Relaxed structures from a DFT study of interstitial O near the interface of SiO2 on 4H-SiC(11-20)

They can include metastable forms and reference structures, such as a clean host or a free molecule. Learned potentials proposed many of the starting structures, and made any amorphous part.

A periodic cell (C80H4O58Si106), relaxed in HSE06:
248
Lattice="10.6618 0 0 0 10.0772 0 0.455 0.5969 26.1351" pbc="T T T"
Si 2.786 0.154 0.644
C 2.792 2.077 0.633
C 8.093 2.118 0.55
C 6.404 9.522 0.615
Si 8.107 0.212 0.73
Si 4.562 5.181 0.733
C 4.538 7.072 0.662
Si 6.331 7.622 0.671
Si 0.998 2.636 0.796
Si 6.319 2.728 0.786
C 0.922 4.532 0.802
C 6.327 4.598 0.841
Si 9.912 5.355 0.808
C 10.04 7.223 0.752
C 1.067 9.514 0.766
Si 1.162 7.67 0.908
Si 5.441 0.147 2.167
Si 0.116 0.17 2.237
Si 3.685 2.667 2.207
Si 9.007 2.729 2.156
C 7.264 7.108 2.228
Si 9.039 7.772 2.243
C 3.668 9.614 2.206
C 9.005 9.658 2.241
C 5.45 2.036 2.27
C 0.101 2.053 2.282
C 3.677 4.55 2.253
C 9.019 4.621 2.286
Si 1.905 5.161 2.303
Si 7.243 5.226 2.325
Si 3.714 7.71 2.256
C 1.979 7.03 2.384
C 8.125 2.087 3.732
C 6.353 9.615 3.728
Si 2.798 0.165 3.757
Si 8.122 0.194 3.767
C 2.788 2.056 3.756
Si 1.007 2.678 3.804
Si 6.345 2.68 3.791
C 1.014 4.559 3.829
C 6.345 4.57 3.824
Si 4.576 5.198 3.789
Si 9.909 5.213 3.816
C 4.612 7.097 3.777
C 9.915 7.114 3.787
Si 1.034 7.718 3.831
Si 6.377 7.731 3.769
C 1.025 9.607 3.77
Si 0.134 0.166 5.311
Si 5.465 0.165 5.286
C 0.126 2.056 5.33
C 5.462 2.057 5.321
Si 3.685 2.68 5.299
Si 9.016 2.691 5.297
C 3.69 4.571 5.322
C 9.02 4.578 5.337
Si 1.917 5.201 5.343
Si 7.245 5.206 5.34
C 1.927 7.096 5.349
C 7.257 7.102 5.309
Si 3.703 7.721 5.309
Si 9.027 7.732 5.318
C 3.691 9.609 5.294
C 9.015 9.623 5.302
Si 2.804 0.164 6.836
Si 8.133 0.17 6.839
C 2.8 2.058 6.837
C 8.13 2.064 6.839
C 4.594 7.097 6.837
C 9.923 7.103 6.849
Si 6.367 7.725 6.84
C 1.028 9.612 6.846
C 6.358 9.613 6.828
Si 1.023 2.683 6.859
Si 6.354 2.684 6.855
C 1.03 4.571 6.872
C 6.36 4.573 6.867
Si 4.587 5.203 6.854
Si 9.918 5.207 6.861
Si 1.037 7.724 6.867
C 5.469 2.059 8.391
C 10.797 2.061 8.395
Si 3.693 2.681 8.373
Si 9.023 2.687 8.381
C 3.702 4.57 8.389
C 9.032 4.575 8.389
Si 1.929 5.204 8.4
Si 7.258 5.206 8.392
C 1.933 7.098 8.391
C 7.263 7.1 8.372
Si 3.708 7.72 8.369
Si 9.037 7.727 8.381
C 3.696 9.608 8.37
C 9.025 9.616 8.374
Si 5.471 10.242 8.371
Si 10.801 10.245 8.383
C 2.804 2.053 9.899
C 8.132 2.063 9.918
Si 1.03 2.685 9.927
Si 6.358 2.684 9.931
C 1.045 4.572 9.937
C 6.375 4.572 9.929
Si 4.6 5.199 9.922
Si 9.933 5.206 9.914
C 4.608 7.092 9.889
C 9.939 7.101 9.909
Si 1.049 7.723 9.921
Si 6.382 7.724 9.904
C 1.03 9.614 9.917
C 6.361 9.614 9.907
Si 2.807 10.237 9.909
Si 8.136 10.245 9.909
Si 3.691 2.674 11.429
C 9.054 4.578 11.445
C 1.95 7.094 11.444
C 7.301 7.102 11.427
Si 3.724 7.706 11.416
Si 9.069 7.734 11.444
C 3.698 9.597 11.442
C 9.024 9.621 11.439
Si 5.462 10.248 11.442
C 5.469 2.063 11.475
C 10.79 2.071 11.469
Si 9.023 2.69 11.451
C 3.716 4.555 11.46
Si 1.95 5.202 11.471
Si 7.276 5.206 11.454
Si 10.801 10.249 11.453
C 2.755 2.027 12.907
C 4.675 7.029 12.881
Si 6.406 7.739 12.935
C 8.13 2.056 12.997
Si 1.034 2.707 12.992
Si 6.369 2.685 13.027
C 1.099 4.606 13.043
C 6.402 4.568 13.008
Si 4.619 5.151 13.005
Si 9.974 5.234 12.953
C 9.977 7.116 12.983
Si 1.098 7.736 12.992
C 1.023 9.609 12.983
C 6.329 9.629 12.969
Si 2.788 10.223 12.975
Si 8.107 10.235 12.971
Si 3.611 2.581 14.427
Si 3.883 7.678 14.374
C 9.01 9.566 14.445
C 5.403 2.038 14.541
C 10.763 2.021 14.522
Si 9.027 2.759 14.453
C 9.068 4.63 14.46
Si 7.312 5.306 14.477
C 2.104 7.197 14.505
C 7.281 7.165 14.482
Si 9.039 7.711 14.503
C 3.739 9.52 14.469
Si 10.726 10.199 14.483
C 3.747 4.486 14.601
Si 2.009 5.318 14.6
Si 5.47 10.219 14.556
H 8.527 9.944 15.353
H 3.002 2.018 15.638
O 0.74 2.549 15.693
O 4.778 7.26 15.71
O 5.521 2.679 15.839
O 6.465 5.006 15.839
O 0.97 5.113 15.837
O 9.711 6.952 15.829
O 0.59 9.441 15.824
O 3.086 9.465 15.777
O 6.22 9.463 15.811
O 8.425 2.425 15.947
Si 10.026 5.345 15.897
Si 1.814 8.393 15.934
Si 5.034 4.26 15.992
Si 6.309 7.819 15.952
O 10.806 2.098 16.937
Si 9.371 2.904 17.18
O 9.537 4.523 17.209
O 1.691 7.599 17.32
O 6.929 7.484 17.415
O 4.478 4.554 17.465
O 8.805 2.402 18.561
Si 1.743 7.755 18.921
Si 7.156 8.087 18.911
Si 4.589 4.202 19.029
O 8.6 8.827 18.972
O 3.311 8.021 19.209
O 5.859 9.021 19.178
O 3.865 2.813 19.304
O 0.623 8.852 19.33
O 6.134 4.074 19.479
O 3.716 10.426 19.575
O 1.441 6.412 19.78
O 3.832 5.318 19.899
Si 4.393 9.017 19.852
Si 9.839 9.207 19.96
Si 9.099 2.142 20.115
O 7.193 7.013 20.112
O 9.724 0.692 20.285
Si 3.247 1.695 20.254
O 1.654 1.9 20.298
O 7.665 2.311 20.819
O 10.135 3.2 20.756
Si 2.507 5.664 20.756
Si 6.769 3.646 20.909
Si 0.966 2.955 21.305
O 1.779 4.349 21.33
O 7.664 4.864 21.436
O 9.739 8.503 21.4
O 4.528 8.677 21.423
Si 7.158 6.378 21.598
O 3.699 1.694 21.802
O 5.593 3.392 21.961
O 3.01 6.586 21.997
O 5.651 6.435 22.178
Si 4.367 7.389 22.386
Si 4.901 2.175 22.743
O 8.123 7.053 22.697
O 0.998 2.334 22.81
Si 8.993 8.401 22.818
O 5.901 0.956 23.003
O 7.99 9.614 23.148
Si 7.184 0.686 23.944
O 4.345 7.899 23.912
O 8.075 2.037 23.979
O 10.126 8.301 23.975
O 4.39 2.738 24.148
O 10.026 3.786 24.084
Si 0.843 3.154 24.19
O 2.196 4.053 24.385
O 7.583 4.564 24.472
Si 8.638 3.314 24.789
Si 3.59 3.652 25.18
Si 3.937 8.35 25.394
Si 10.296 8.983 25.422
O 6.473 10.473 25.399
Si 7.76 5.792 25.539
O 7.437 7.409 25.482
O 3.856 9.984 25.509
O 4.324 5.06 25.551
O 0.959 9.955 25.558
O 9.143 10.113 25.55
O 0.752 2.458 25.654
O 9.367 5.647 25.712
O 2.455 7.74 25.727
H 6.006 2.892 25.751
H 1.898 5.524 26.063

A periodic cell (C80H4O58Si106), relaxed in HSE06:
248
Lattice="10.6618 0 0 0 10.0772 0 0.455 0.5969 26.1351" pbc="T T T"
C 8.093 2.118 0.55
Si 2.786 0.154 0.644
C 2.793 2.076 0.633
C 6.405 9.522 0.615
Si 8.107 0.212 0.73
Si 4.562 5.181 0.733
C 4.538 7.072 0.662
Si 6.332 7.622 0.671
Si 0.999 2.635 0.796
Si 6.319 2.728 0.786
C 0.922 4.532 0.802
C 6.327 4.597 0.841
Si 9.913 5.355 0.808
C 10.04 7.223 0.752
C 1.067 9.513 0.766
Si 1.163 7.67 0.908
Si 5.441 0.147 2.167
Si 0.116 0.17 2.237
Si 3.685 2.666 2.207
Si 9.008 2.729 2.156
C 7.264 7.108 2.228
Si 9.039 7.772 2.243
C 3.669 9.613 2.206
C 9.006 9.658 2.241
C 5.45 2.035 2.27
C 0.102 2.053 2.282
C 3.677 4.55 2.253
C 9.02 4.62 2.286
Si 1.906 5.161 2.303
Si 7.244 5.225 2.325
Si 3.714 7.709 2.256
C 1.98 7.03 2.384
C 8.125 2.087 3.732
C 6.353 9.615 3.728
Si 2.798 0.164 3.756
Si 8.123 0.194 3.767
C 2.788 2.056 3.756
Si 1.008 2.678 3.804
Si 6.345 2.68 3.791
C 1.014 4.559 3.829
C 6.346 4.57 3.824
Si 4.577 5.198 3.788
Si 9.91 5.213 3.816
C 4.612 7.097 3.777
C 9.915 7.113 3.787
Si 1.035 7.718 3.831
Si 6.378 7.731 3.769
C 1.025 9.607 3.77
Si 0.134 0.165 5.311
Si 5.465 0.164 5.286
C 0.127 2.055 5.33
C 5.462 2.057 5.321
Si 3.685 2.68 5.299
Si 9.017 2.691 5.297
C 3.69 4.571 5.322
C 9.021 4.578 5.336
Si 1.917 5.201 5.342
Si 7.246 5.206 5.34
C 1.927 7.095 5.349
C 7.258 7.102 5.309
Si 3.703 7.721 5.309
Si 9.027 7.732 5.318
C 3.691 9.609 5.294
C 9.015 9.623 5.301
Si 2.805 0.164 6.836
Si 8.133 0.17 6.839
C 2.8 2.058 6.837
C 8.13 2.063 6.839
C 4.595 7.097 6.837
C 9.923 7.103 6.849
Si 6.367 7.725 6.84
C 1.028 9.612 6.846
C 6.358 9.613 6.828
Si 1.024 2.683 6.859
Si 6.355 2.683 6.855
C 1.03 4.571 6.872
C 6.36 4.573 6.867
Si 4.587 5.203 6.854
Si 9.919 5.207 6.861
Si 1.037 7.724 6.867
C 5.469 2.059 8.391
C 10.797 2.06 8.394
Si 3.693 2.681 8.372
Si 9.023 2.687 8.381
C 3.702 4.57 8.389
C 9.033 4.575 8.389
Si 1.929 5.203 8.4
Si 7.258 5.205 8.392
C 1.934 7.098 8.391
C 7.264 7.1 8.372
Si 3.708 7.72 8.369
Si 9.037 7.727 8.381
C 3.697 9.608 8.37
C 9.025 9.616 8.373
Si 5.471 10.242 8.371
Si 10.802 10.245 8.382
C 2.804 2.053 9.899
C 8.132 2.062 9.918
Si 1.031 2.685 9.927
Si 6.359 2.684 9.931
C 1.046 4.572 9.937
C 6.375 4.572 9.929
Si 4.601 5.199 9.922
Si 9.933 5.206 9.914
C 4.609 7.092 9.889
C 9.94 7.101 9.909
Si 1.049 7.723 9.921
Si 6.382 7.724 9.904
C 1.03 9.614 9.917
C 6.361 9.613 9.907
Si 2.807 10.237 9.909
Si 8.136 10.245 9.909
Si 3.691 2.674 11.429
C 9.054 4.577 11.445
C 1.95 7.094 11.444
C 7.302 7.102 11.427
Si 3.724 7.706 11.416
Si 9.07 7.734 11.444
C 3.699 9.597 11.442
C 9.025 9.621 11.439
Si 5.462 10.248 11.442
C 5.469 2.063 11.475
C 10.79 2.071 11.469
Si 9.023 2.69 11.451
C 3.716 4.555 11.46
Si 1.951 5.202 11.471
Si 7.276 5.205 11.454
Si 10.801 10.249 11.453
C 2.756 2.027 12.907
C 4.675 7.029 12.881
Si 6.406 7.739 12.936
C 8.13 2.056 12.997
Si 1.035 2.707 12.992
Si 6.37 2.685 13.026
C 1.1 4.606 13.043
C 6.402 4.568 13.008
Si 4.619 5.151 13.005
Si 9.975 5.234 12.953
C 9.977 7.115 12.983
Si 1.098 7.736 12.992
C 1.024 9.609 12.983
C 6.33 9.629 12.969
Si 2.788 10.223 12.975
Si 8.108 10.235 12.971
Si 3.612 2.581 14.427
Si 3.883 7.678 14.374
C 9.01 9.566 14.445
C 5.404 2.038 14.541
C 10.763 2.021 14.522
Si 9.027 2.759 14.453
C 9.069 4.63 14.46
Si 7.312 5.306 14.477
C 2.105 7.197 14.505
C 7.282 7.165 14.482
Si 9.039 7.711 14.503
C 3.739 9.52 14.469
Si 10.726 10.199 14.483
C 3.748 4.486 14.6
Si 2.009 5.318 14.6
Si 5.47 10.219 14.556
H 8.527 9.944 15.353
H 3.003 2.018 15.638
O 0.742 2.549 15.691
O 4.778 7.261 15.71
O 5.522 2.679 15.838
O 6.465 5.006 15.839
O 0.97 5.113 15.837
O 9.711 6.952 15.83
O 0.59 9.441 15.824
O 3.086 9.465 15.777
O 6.22 9.464 15.811
O 8.426 2.424 15.947
Si 10.026 5.345 15.898
Si 1.815 8.393 15.934
Si 5.034 4.261 15.992
Si 6.309 7.819 15.952
O 10.809 2.099 16.936
Si 9.373 2.904 17.18
O 9.538 4.523 17.21
O 1.691 7.599 17.32
O 6.928 7.485 17.415
O 4.477 4.553 17.465
O 8.809 2.399 18.561
Si 1.742 7.753 18.921
Si 7.154 8.089 18.912
Si 4.588 4.201 19.029
O 8.598 8.83 18.973
O 3.31 8.016 19.211
O 5.856 9.022 19.177
O 3.872 2.807 19.301
O 0.622 8.852 19.33
O 6.134 4.077 19.478
O 3.707 10.421 19.575
O 1.438 6.411 19.78
O 3.827 5.312 19.9
Si 4.391 9.015 19.852
Si 9.839 9.207 19.961
Si 9.1 2.141 20.116
O 7.192 7.016 20.113
O 9.724 0.691 20.29
Si 3.247 1.694 20.253
O 1.654 1.905 20.296
O 7.663 2.311 20.816
O 10.133 3.2 20.759
Si 2.504 5.664 20.757
Si 6.769 3.647 20.908
Si 0.965 2.956 21.306
O 1.775 4.352 21.335
O 7.664 4.865 21.436
O 9.738 8.5 21.4
O 4.528 8.677 21.424
Si 7.157 6.378 21.598
O 3.7 1.693 21.8
O 5.593 3.393 21.96
O 3.009 6.587 21.996
O 5.65 6.434 22.178
Si 4.366 7.389 22.385
Si 4.901 2.175 22.742
O 8.121 7.053 22.698
O 0.998 2.333 22.811
Si 8.993 8.4 22.818
O 5.902 0.956 23.002
O 7.99 9.614 23.148
Si 7.184 0.686 23.943
O 4.345 7.899 23.912
O 8.076 2.037 23.978
O 10.126 8.3 23.975
O 4.389 2.738 24.147
O 10.026 3.785 24.084
Si 0.843 3.154 24.19
O 2.196 4.053 24.385
O 7.583 4.564 24.472
Si 8.638 3.313 24.789
Si 3.59 3.651 25.18
Si 3.938 8.349 25.394
Si 10.296 8.982 25.422
O 6.473 10.473 25.399
Si 7.76 5.792 25.539
O 7.438 7.409 25.482
O 3.856 9.984 25.509
O 9.143 10.113 25.55
O 4.324 5.06 25.551
O 0.959 9.955 25.558
O 0.752 2.458 25.654
O 9.367 5.646 25.712
O 2.455 7.74 25.727
H 6.006 2.893 25.751
H 1.899 5.524 26.063

A periodic cell (C80H4O58Si106, charge -1, net moment 1 μB), relaxed in HSE06:
248
Lattice="10.6618 0 0 0 10.0772 0 0.455 0.5969 26.1351" pbc="T T T"
C 8.052 2.115 0.542
Si 2.757 0.164 0.628
C 2.795 2.09 0.6
C 6.362 9.524 0.631
Si 8.063 0.225 0.728
Si 4.536 5.205 0.743
C 4.516 7.09 0.677
Si 6.309 7.626 0.677
Si 0.994 2.656 0.793
Si 6.291 2.735 0.789
C 0.905 4.551 0.811
C 6.304 4.606 0.837
Si 9.89 5.362 0.796
C 10.006 7.232 0.757
C 1.033 9.523 0.763
Si 1.129 7.682 0.905
Si 8.989 2.738 2.139
Si 0.089 0.191 2.231
Si 5.416 0.158 2.18
Si 3.668 2.68 2.194
C 7.242 7.12 2.238
Si 9.015 7.788 2.245
C 3.64 9.632 2.208
C 8.976 9.675 2.245
C 5.43 2.048 2.283
C 0.091 2.074 2.29
C 3.66 4.566 2.267
C 8.998 4.632 2.281
Si 1.888 5.181 2.303
Si 7.222 5.237 2.318
Si 3.69 7.731 2.259
C 1.956 7.051 2.387
C 8.11 2.107 3.735
C 6.333 9.633 3.742
Si 2.775 0.187 3.756
Si 8.103 0.214 3.771
C 2.77 2.078 3.757
Si 0.989 2.699 3.808
Si 6.329 2.699 3.793
C 0.996 4.581 3.834
C 6.329 4.59 3.828
Si 4.558 5.218 3.792
Si 9.89 5.231 3.81
C 4.591 7.118 3.785
C 9.895 7.133 3.792
Si 1.014 7.74 3.831
Si 6.358 7.75 3.773
C 1.002 9.629 3.773
Si 0.118 0.192 5.316
Si 5.449 0.19 5.294
C 0.113 2.081 5.342
C 5.448 2.082 5.331
Si 3.67 2.705 5.299
Si 9.002 2.715 5.298
C 3.675 4.596 5.33
C 9.006 4.603 5.339
Si 1.901 5.227 5.343
Si 7.231 5.23 5.339
C 7.241 7.126 5.316
Si 3.687 7.747 5.313
Si 9.011 7.757 5.32
C 3.673 9.636 5.301
C 8.999 9.648 5.311
C 1.91 7.122 5.352
Si 2.793 0.194 6.843
Si 8.122 0.2 6.848
C 2.788 2.089 6.844
C 8.119 2.093 6.849
C 4.581 7.128 6.846
Si 6.354 7.754 6.845
C 6.346 9.643 6.838
Si 1.011 2.712 6.868
Si 6.343 2.713 6.861
C 1.018 4.601 6.876
C 6.348 4.603 6.871
Si 4.575 5.233 6.856
Si 9.906 5.236 6.861
C 9.91 7.133 6.854
Si 1.024 7.754 6.868
C 1.015 9.643 6.856
Si 5.465 0.2 8.381
Si 10.795 0.203 8.396
C 5.461 2.094 8.401
C 10.79 2.095 8.411
Si 3.684 2.716 8.379
Si 9.015 2.72 8.391
C 3.693 4.606 8.393
C 9.024 4.608 8.393
Si 1.919 5.237 8.399
Si 7.249 5.239 8.393
C 1.924 7.133 8.392
C 7.253 7.134 8.379
Si 3.699 7.755 8.38
Si 9.027 7.76 8.386
C 3.689 9.644 8.382
C 9.018 9.65 8.387
C 2.799 2.094 9.91
C 8.129 2.1 9.936
Si 1.023 2.721 9.949
Si 6.354 2.723 9.939
C 1.04 4.609 9.936
C 6.37 4.611 9.928
Si 4.596 5.241 9.923
Si 9.928 5.242 9.916
C 4.601 7.134 9.905
C 9.931 7.139 9.913
Si 1.041 7.765 9.919
Si 6.375 7.763 9.912
C 1.03 9.655 9.934
C 6.36 9.653 9.917
Si 2.808 10.277 9.924
Si 8.137 10.283 9.926
Si 3.689 2.723 11.437
C 9.052 4.616 11.447
C 1.942 7.145 11.435
C 7.292 7.142 11.434
Si 3.72 7.753 11.441
C 5.466 2.107 11.483
C 10.786 2.106 11.502
Si 9.02 2.728 11.474
C 3.718 4.61 11.46
Si 1.948 5.248 11.463
Si 7.276 5.246 11.451
Si 9.062 7.773 11.452
C 3.706 9.642 11.46
C 9.035 9.66 11.457
Si 5.475 10.293 11.457
Si 10.806 10.291 11.48
C 2.757 2.074 12.911
C 4.664 7.11 12.93
C 8.119 2.099 13.025
Si 6.359 2.734 13.036
Si 1.032 2.754 13.037
C 1.095 4.626 13.008
C 6.41 4.621 13.001
Si 4.628 5.221 13.002
Si 9.977 5.268 12.956
C 9.968 7.154 12.984
Si 1.072 7.792 12.985
Si 6.412 7.791 12.952
C 1.03 9.668 13.025
C 6.376 9.677 12.971
Si 2.796 10.276 12.989
Si 8.151 10.276 13.006
C 2.178 7.098 14.289
Si 3.608 2.641 14.425
Si 9.016 2.801 14.482
C 9.08 4.679 14.471
Si 2.044 5.293 14.521
Si 7.338 5.365 14.464
C 7.298 7.223 14.488
Si 3.855 7.76 14.464
Si 9.064 7.76 14.522
C 3.772 9.606 14.473
C 9.078 9.613 14.5
Si 5.517 10.263 14.54
Si 10.776 10.317 14.546
C 5.39 2.079 14.561
C 10.756 2.134 14.579
C 3.78 4.522 14.561
H 8.561 9.978 15.395
H 2.886 2.219 15.632
O 5.527 2.739 15.845
O 6.488 5.056 15.807
O 1.028 5.196 15.783
O 9.746 7.01 15.838
O 4.776 7.343 15.767
O 6.254 9.508 15.803
O 3.341 9.886 15.812
O 0.407 2.58 15.942
Si 10.079 5.412 15.893
O 8.551 2.421 16.026
Si 5.051 4.334 15.963
Si 6.327 7.863 15.973
O 0.747 9.846 15.956
Si 2.091 9.595 16.8
Si 9.798 2.921 16.988
O 9.679 4.549 17.2
O 4.508 4.742 17.4
O 6.957 7.489 17.412
O 1.955 8.082 17.394
O 2.354 0.573 17.968
O 9.917 2.274 18.413
O 3.618 2.793 18.712
Si 4.58 4.067 18.869
Si 7.217 8.032 18.934
Si 1.914 7.794 19.005
O 8.694 8.685 18.972
Si 2.991 1.401 19.205
O 6.117 3.745 19.231
O 5.989 9.037 19.206
O 3.387 8.271 19.457
O 0.649 8.63 19.546
O 1.759 6.287 19.571
O 4.217 0.606 19.882
Si 9.666 2.147 20.036
O 4.042 5.12 19.951
Si 4.607 9.148 20.029
Si 9.856 9.104 20.04
O 7.147 6.953 20.125
O 1.771 1.629 20.192
O 9.818 0.578 20.293
O 8.092 2.443 20.302
Si 6.905 3.457 20.63
Si 2.676 5.543 20.714
O 10.631 2.995 20.954
O 7.593 4.761 21.289
O 1.988 4.272 21.358
Si 1.623 2.653 21.478
O 9.565 8.461 21.476
O 4.798 8.654 21.547
Si 7.109 6.249 21.587
O 5.803 2.979 21.676
O 3.069 6.619 21.883
O 3.313 2.215 21.954
O 5.625 6.277 22.227
Si 4.423 7.336 22.401
Si 4.728 2.264 22.64
O 8.034 6.942 22.727
Si 8.803 8.359 22.874
O 1.097 2.097 22.969
O 5.554 0.914 23.088
O 7.737 9.535 23.205
Si 6.914 0.667 23.922
O 4.324 7.822 23.94
O 7.86 1.994 23.96
O 9.972 8.295 24.007
O 4.578 3.073 24.056
O 9.963 3.624 24.051
Si 0.805 3.04 24.205
O 2.132 4.011 24.413
O 7.558 4.549 24.465
Si 8.548 3.237 24.733
Si 3.587 3.706 25.127
Si 3.907 8.334 25.394
Si 10.239 8.993 25.425
O 6.354 10.464 25.446
Si 7.751 5.777 25.524
O 7.422 7.401 25.5
O 3.799 9.968 25.501
O 4.228 5.139 25.592
O 0.923 9.945 25.555
O 9.111 10.139 25.56
O 0.694 2.452 25.721
O 9.362 5.636 25.692
O 2.423 7.732 25.738
H 5.961 2.901 25.769
H 1.882 5.536 26.07

A periodic cell (C80H4O58Si106, charge -2), relaxed in HSE06:
248
Lattice="10.6618 0 0 0 10.0772 0 0.455 0.5969 26.1351" pbc="T T T"
C 8.052 2.116 0.541
Si 2.757 0.163 0.628
C 2.794 2.09 0.6
C 6.362 9.525 0.633
Si 8.063 0.226 0.73
Si 4.535 5.205 0.744
C 4.516 7.09 0.676
Si 6.309 7.627 0.678
Si 0.993 2.655 0.792
Si 6.291 2.736 0.79
C 0.905 4.551 0.808
C 6.304 4.606 0.836
Si 9.89 5.363 0.797
C 10.006 7.232 0.756
C 1.032 9.523 0.76
Si 1.129 7.682 0.904
Si 8.989 2.739 2.142
Si 0.09 0.191 2.232
Si 5.417 0.159 2.183
Si 3.668 2.68 2.196
C 7.242 7.121 2.236
Si 9.016 7.788 2.246
C 3.64 9.633 2.205
C 8.976 9.676 2.244
C 5.43 2.049 2.282
C 0.091 2.075 2.288
C 3.661 4.567 2.266
C 8.998 4.633 2.28
Si 1.888 5.181 2.304
Si 7.222 5.238 2.32
Si 3.691 7.731 2.259
C 1.956 7.052 2.383
C 8.111 2.108 3.733
C 6.334 9.635 3.741
Si 2.776 0.188 3.758
Si 8.104 0.215 3.774
C 2.771 2.08 3.755
Si 0.989 2.701 3.81
Si 6.329 2.701 3.796
C 0.997 4.583 3.831
C 6.33 4.592 3.826
Si 4.559 5.219 3.795
Si 9.891 5.232 3.812
C 4.592 7.12 3.782
C 9.896 7.135 3.788
Si 1.016 7.742 3.83
Si 6.359 7.751 3.775
C 1.003 9.631 3.77
Si 0.12 0.194 5.318
Si 5.451 0.191 5.298
C 0.114 2.083 5.34
C 5.45 2.084 5.329
Si 3.671 2.708 5.303
Si 9.003 2.717 5.301
C 3.676 4.599 5.328
C 9.007 4.605 5.336
Si 1.902 5.229 5.345
Si 7.232 5.232 5.342
C 1.912 7.124 5.345
C 7.243 7.128 5.312
Si 3.688 7.749 5.315
Si 9.013 7.758 5.322
C 3.675 9.639 5.298
C 9.001 9.65 5.308
Si 2.795 0.197 6.848
C 2.79 2.091 6.842
C 8.121 2.096 6.846
C 4.584 7.131 6.841
C 9.913 7.135 6.849
Si 6.357 7.756 6.848
C 6.349 9.645 6.835
Si 8.125 0.202 6.853
Si 1.012 2.716 6.873
Si 6.344 2.716 6.865
C 1.02 4.604 6.872
C 6.35 4.605 6.868
Si 4.576 5.236 6.861
Si 9.908 5.239 6.864
Si 1.028 7.757 6.867
C 1.018 9.646 6.852
Si 5.468 0.202 8.386
Si 10.799 0.206 8.401
C 5.463 2.097 8.399
C 10.792 2.099 8.409
Si 3.685 2.721 8.385
Si 9.018 2.723 8.396
C 3.696 4.609 8.391
C 9.026 4.611 8.389
Si 1.921 5.242 8.404
Si 7.252 5.243 8.397
C 1.928 7.137 8.378
C 7.257 7.138 8.373
Si 3.702 7.758 8.383
Si 9.032 7.762 8.39
C 3.693 9.648 8.378
C 9.022 9.652 8.383
C 2.801 2.098 9.908
C 8.131 2.102 9.932
Si 6.357 2.727 9.944
C 1.044 4.614 9.933
C 6.372 4.615 9.926
Si 4.597 5.248 9.931
Si 9.934 5.246 9.92
C 4.606 7.139 9.898
C 9.94 7.142 9.904
Si 1.051 7.766 9.919
Si 6.38 7.764 9.916
C 1.034 9.659 9.928
C 6.365 9.656 9.913
Si 2.811 10.28 9.93
Si 8.142 10.284 9.931
Si 1.026 2.727 9.957
Si 3.689 2.733 11.443
C 9.054 4.617 11.442
C 7.31 7.146 11.423
C 1.941 7.155 11.414
Si 3.72 7.752 11.45
C 5.467 2.111 11.48
C 10.791 2.109 11.503
Si 9.026 2.731 11.476
C 3.719 4.617 11.459
Si 1.948 5.267 11.476
Si 7.281 5.252 11.454
Si 9.08 7.771 11.457
C 3.711 9.647 11.456
C 9.043 9.661 11.453
Si 5.477 10.295 11.46
Si 10.817 10.29 11.488
C 2.758 2.083 12.91
C 4.694 7.122 12.916
Si 6.42 7.791 12.945
C 8.121 2.098 13.018
Si 6.36 2.739 13.038
Si 1.037 2.773 13.048
C 1.095 4.638 13.009
C 6.41 4.625 12.996
Si 4.625 5.243 13.009
Si 9.987 5.273 12.955
C 9.983 7.154 12.978
Si 1.126 7.765 13.037
C 1.038 9.664 13.019
C 6.385 9.681 12.966
Si 2.797 10.278 12.993
Si 8.157 10.273 13.006
Si 3.604 2.666 14.423
C 2.141 7.144 14.361
Si 3.794 7.73 14.438
Si 9.017 2.798 14.475
C 9.079 4.672 14.463
Si 2.039 5.388 14.535
Si 7.343 5.367 14.459
C 7.31 7.223 14.48
Si 9.082 7.747 14.519
C 3.776 9.6 14.46
C 9.086 9.604 14.496
Si 5.51 10.261 14.534
Si 10.788 10.304 14.54
C 5.385 2.084 14.559
C 10.755 2.124 14.582
C 3.78 4.542 14.562
H 8.569 9.97 15.39
H 2.884 2.23 15.627
O 4.774 7.34 15.738
O 5.525 2.748 15.844
O 1.016 5.102 15.779
O 6.496 5.058 15.806
O 9.736 6.986 15.846
O 6.255 9.509 15.796
O 3.341 9.887 15.801
Si 5.05 4.348 15.946
Si 10.089 5.391 15.887
Si 6.313 7.86 15.947
O 8.536 2.413 16.015
O 0.391 2.537 15.96
O 0.734 9.857 15.971
Si 2.092 9.563 16.773
Si 9.78 2.908 16.978
O 9.659 4.532 17.197
O 4.522 4.743 17.4
O 6.939 7.496 17.403
O 1.944 8.074 17.42
O 2.363 0.538 17.963
O 9.88 2.263 18.413
O 3.62 2.781 18.701
Si 4.578 4.057 18.855
Si 7.207 8.031 18.916
Si 1.907 7.792 19.015
O 8.684 8.689 18.973
Si 2.987 1.386 19.182
O 6.113 3.731 19.238
O 5.983 9.036 19.216
O 3.378 8.26 19.489
O 1.753 6.282 19.585
O 0.642 8.619 19.575
O 4.208 0.604 19.892
Si 9.655 2.141 20.031
O 4.037 5.101 19.951
Si 4.6 9.146 20.034
Si 9.847 9.102 20.039
O 7.146 6.954 20.118
O 1.775 1.632 20.179
O 9.818 0.575 20.305
O 8.084 2.431 20.33
Si 6.899 3.453 20.634
Si 2.676 5.534 20.712
O 10.627 2.99 20.945
O 7.591 4.76 21.286
O 1.984 4.268 21.366
Si 1.617 2.649 21.467
O 9.546 8.462 21.478
Si 7.107 6.25 21.576
O 4.8 8.655 21.556
O 5.799 2.987 21.69
O 3.073 6.606 21.89
O 3.305 2.207 21.964
O 5.626 6.274 22.223
Si 4.424 7.332 22.4
Si 4.721 2.263 22.641
O 8.026 6.939 22.728
Si 8.793 8.356 22.875
O 1.089 2.095 22.963
O 5.551 0.914 23.091
O 7.729 9.532 23.214
Si 6.91 0.669 23.925
O 4.326 7.816 23.942
O 7.859 1.994 23.961
O 9.965 8.295 24.008
O 4.576 3.07 24.061
O 9.962 3.624 24.052
Si 0.805 3.038 24.2
O 2.131 4.01 24.41
O 7.559 4.549 24.465
Si 8.548 3.237 24.735
Si 3.585 3.706 25.128
Si 3.907 8.332 25.393
Si 10.236 8.993 25.424
O 6.352 10.469 25.45
Si 7.751 5.778 25.525
O 7.422 7.401 25.499
O 3.798 9.967 25.499
O 4.227 5.139 25.591
O 0.921 9.945 25.552
O 9.11 10.141 25.56
O 0.695 2.452 25.718
O 9.362 5.638 25.69
O 2.422 7.734 25.735
H 5.962 2.904 25.768
H 1.88 5.537 26.067
